Calculated properties

Within r2SCAN+rVV10, a single W adatom on Al(111) with 0.25 ML Si substituted into the top layer (remark: the adatom is metastable, as it's lower once it enters or rearranges the surface; the added element's arrangement is assumed) is found to have an energy change on exchange with a surface atom of -2.192 eV.

Within r²SCAN, carbon on the oxygen site (C<sub>O</sub>) in monoclinic zirconia (space group P2<sub>1</sub>/c) (O site, CN = 3 (Zr), d<sub>avg</sub> = 2.09 Å, M = 1 μB (q = +5), 0 μB (q = +4), metastable at q = +5) (remark: it has rearranged away from the named sites; one charge is never the lowest (negative U); such barriers missed their lab check, and real ones can be far lower) is found to have a classical capture barrier from the configuration-coordinate curves (electron capture at charge +5) of 2.21 eV.

the 180° polarization domain wall on the (010) plane of orthorhombic Hf<sub>0.982</sub>Si<sub>0.018</sub>O<sub>2</sub> (space group No. 29, Pca2_1) (tetragonal order parameter reversed, polar layers in phase, local symmetry Pbca, one randomly generated arrangement with 168 sites) was studied in r2SCAN on r2SCAN+rVV10 geometries (remark: not checked against measurements), where its wall energy equals -21 mJ/m².

Within RPBE, W-site Ni at the symmetric tilt grain boundary with (114) boundary plane and [1-10] tilt axis in C11b WSi<sub>2</sub> (A = 0.82 nm² per solute) (remark: not checked against measurements) is found to have a segregation energy from a substitutional site in bulk WSi2 (negative if bound) (most stable site) of -1.59 eV.

Co interstitial in a-Al<sub>3</sub>O<sub>3</sub>N (charge state q = 0, lowest-energy site per supercell, averaged over supercells) was studied in r²SCAN (remark: this method missed its lab check; a learned potential made the glass), where its distance from Co to its nearest atom equals 1.89 Å.

Within rev-vdW-DF2, Al_3 cluster on β-Si<sub>3</sub>N<sub>4</sub>(10-10) with 4.5 NH<sub>2</sub> and 4.5 NH groups per nm² (minimum-energy configuration found, non-reacted with the surface) (remark: the same calculation in r2SCAN+rVV10 missed its lab check; may include a change of the surface itself; the flat form isn't level) is found to have a binding energy per atom against isolated adatoms (positive if bound) of 0.85 eV.

Within r2SCAN+rVV10, Fe_4/NH-TiN(111) (full NH layer on the next N sites) (remark: an idealized termination; this method missed its lab check; reactions weren't searched for, so a lower one may exist) is found to have an energy of a form that breaks surface bonds, relative to the lowest intact form of -1.26 eV.

Within r²SCAN, an O atom (neighbours Ga at 1.92 Å (which has 3 O), In at 2.13 Å (6 O); H at 0.982 Å; 0.98 Å from the defect) at an O vacancy with one H 3.1 Å away (charge 0; as a hydroxyl; the missing O was bonded to 1 In and 2 Ga; the metals nearest to the vacant site are Ga at 1.5 Å, Ga at 1.5 Å, Ga at 3.0 Å, In at 3.0 Å and In at 3.4 Å) in a-InGaO (In:Ga = 1:5) (remark: a learned potential made the glass; this form is never the stable one in HSE06) is found to have a net s spin on the atom (in its PAW sphere) of 0.006 electrons and a net p spin on the atom (in its PAW sphere) of 0.062 electrons.

Within optB88-vdW on rev-vdW-DF2 geometries, an ordered monolayer of the carboxylic acid C5H10O2 (R-COOH → RCOO* + H*, R = butyl, H* on a surface anion) on bare tetragonal SrTiO3(001), SrO-ended (3.3 molecules/nm², 1 per cell) (remark: not checked against measurements) is found to have a reaction energy per molecule (from the uncoated surface and the gas, negative if favourable) of -2.78 eV.

Within r²SCAN, a Zn atom (bonded to 4 O; 3.71 Å from the defect) at an O vacancy holding two H (charge +2; as one H on metal and a hydroxyl; the missing O was bonded to 3 In; nearest metals In at 1.9 Å, In at 2.3 Å, In at 2.7 Å, Zn at 3.3 Å and Zn at 3.4 Å) in amorphous In-Zn oxide (In:Zn = 1:1) (remark: not checked against measurements; a learned potential made the glass; includes a lasting rearrangement of the glass; without the cell's charged background, about 0.2 eV higher per unit of positive charge; with the core hole its sign may differ) is found to have an initial-state Zn 1s binding-energy shift (relative to its element's mean in the defect-free film) of 0.03 eV and an initial-state Zn 1s binding-energy shift (relative to the same atom without the defect) of -0.33 eV.

Within r2SCAN on HSE06 geometries, cadmium on the silicon site (Cd<sub>Si</sub>) in zinc-blende SiGe (an ordered alloy, charge 0, spin 1, about C3v symmetry, nucleus: Si with 4 Ge at 2.37 to 2.41 Å, 4.79 Å from the atom with the most spin, mean of 3 alike) (remark: the ground state is unsure; probably depends on the cell's size) is found to have a net spin on the atom (in its Voronoi cell) of 0.015 electrons.

A C atom (in C12H29N3Ta; bonded to 2 H, N and C; one of 4 alike) of the adsorbed product of the step O-H* + Ta(NtBu)(NEt2)3 → O-Ta(NtBu)(NEt2)2* + HNEt2 on non-crystalline HfO<sub>2</sub> carrying 6.7 OH per nm² of surface (θ = 0.84 nm⁻²) was studied in r2SCAN ΔSCF on r2SCAN+rVV10 geometries (remark: its lab check passed, but had no case like this; one small patch, and a learned potential made the glass; the product may have lower forms), where its core-level C 1s binding energy (from the vacuum level of the adsorbate-free surface, calibrated to one measured line) equals 289.99 eV.